Computed values

[r2SCAN] AgSeF₆ (space group Fm3̄m): elastic constant (C11) = 108 GPa, elastic constant (C12) = 22.0 GPa, elastic constant (C44) = 4.1 GPa
[r2SCAN] Ca2FeIr4Ge3 (space group P-4m2): magnetic moment = 0.00 μB per atom
[r2SCAN] SrZnGa (space group C2/m): states at the Fermi level per eV per atom of its element (Sr 4d) = 0.56, states at the Fermi level per eV per atom of its element (Zn 3d) = 0.009, states at the Fermi level per eV per atom of its element (Ga 4s) = 0.028, states at the Fermi level per eV per atom of its element (Ga 4p) = 0.63
[r2SCAN] paracostibite cobalt sulfoantimonide: electrons per atom (filled shells, Co 3d) = 7.9, band centre from the valence band top (filled shells, Co 3d) = -1.64 eV, electrons per atom (filled shells, Sb 5s) = 1.7, band centre from the valence band top (filled shells, Sb 5s) = -9.37 eV, electrons per atom (filled shells, Sb 5p) = 3.1, band centre from the valence band top (filled shells, Sb 5p) = -3.72 eV
[r2SCAN] NiGaGe (space group R3̄m): wavelength (dip in reflectance) = 620 nm, reflectance (dip in reflectance) = 41 %
[r2SCAN+rVV10] Rb₃MgPa₃S₈ (space group R3̄m): band centre from the Fermi level (filled shells, S 3p) = -3.84 eV
[r2SCAN] MgNiSn2 (space group Cmmm): states at the Fermi level = 0.32 per eV per atom
[r2SCAN] filled skutterudite LaCo₄P₁₂: interband ε2 (3 eV) = 22, interband ε2 (5 eV) = 15
[r2SCAN+rVV10] I-copper tungsten sulfide: mean Bader basin volume (Cu) = 13.2 Å³, mean Bader basin volume (W) = 14.1 Å³, mean Bader basin volume (S) = 26.6 Å³
[r2SCAN+rVV10] C₁₉H₁₄NP (space group P1̄): electron mass (at 11° from b) = 2.9 m_e, electron mass (at 20° from the normal to the bc plane) = 15 m_e
[r2SCAN] YNiZn₃ (space group P2₁/m): states at the Fermi level = 0.62 per eV per atom
[r2SCAN+rVV10] Ag₂AlTeSe₄ (space group P1): states at Fermi level with spin-orbit coupling = 0.37 per eV per atom
[r2SCAN] La5Ge3 (space group I4/mcm): largest spin moment within a sphere = 0.11 μB
[r2SCAN] tetragonal ytterbium dicarbide: site moments (Yb) = 0.28 μB
[r2SCAN] Li2Sr2Al(PO4)3 (space group P21/c): energy above hull = 0.0 meV/atom, cohesive energy = 5.65 eV/atom, density = 3.55 g/cm³; vs lab value: Li2Sr2Al(PO4)3 (monoclinic): density = 3.531 g/cm³ (calculated from X-ray cell)
[r2SCAN] Ti6Be23 (space group Fm-3m): absorption of a small sphere in water (400 to 700 nm) = 13 μm²/μm³, absorption of a small sphere in water (700 to 1350 nm) = 4.2 μm²/μm³
[HSE06] CsNaFe9(PO4)6F2 (space group P-1): calculated least direct gap = 3.46 eV
[r2SCAN+rVV10] AgTlAt2 (space group I4/mcm): mean Bader charge (Ag) = 0.25 e, mean Bader charge (Tl) = 0.54 e, mean Bader charge (At) = -0.39 e
[r2SCAN] Hf₂Zr₆Co₃Au (space group C222): bulk modulus = 110 GPa
[r2SCAN+rVV10] AgPSe2 (space group P212121): electron density of states mass = 1.8 m_e, effective density of conduction states at 300 K = 6.2e+19 per cm³, distance to the next conduction band = 0.00 eV, hole mass = 0.63 m_e, hole density of states mass = 1.2 m_e, effective density of valence states at 300 K = 3.4e+19 per cm³
[r2SCAN] Ag₂Zn₈Al₃ (space group P2/m): wavelength (dip in reflectance) = 580 nm, reflectance (dip in reflectance) = 76 %
[r2SCAN] KAuP₂ (space group C2/c): electron effective mass = 0.30 electron masses
[r2SCAN+rVV10] Ba₄BiSe₂ (space group I4₁/amd): mean Bader charge (Ba) = 1.26 e, mean Bader charge (Bi) = -2.02 e, mean Bader charge (Se) = -1.52 e
[r2SCAN+rVV10] Cs₃In₂Sb₃ (space group Cmcm): formation energy = -0.54 eV per atom